Simulation summary

We ran DFT-PBEsol on 3R-CuInO$_{2}$ (-1.5% uniaxial strain along [11-20]) and found that its calculated energy gap is 0.36 eV.
When the Ca-Ag-Ga compound CaAg$_{5}$Ga (space group I$\bar{4}$m2, tetragonal) is calculated with BEEF-vdW, the formation enthalpy is -0.16 eV/atom.
When PbHg2ZnTe4 (space group Pmm2) is calculated with DFT-HSE06, the V/N is 36.4 Å3/atom.
When the rubidium lithium zinc fluoride RbLiZnF$_{6}$ (space group P312, trigonal) is calculated with HISS (remark: doubtful: a missing or small moment may come from starting with too little spin, or none), the density of states within about 0.2 eV of the Fermi energy is 0.955 states/eV per atom.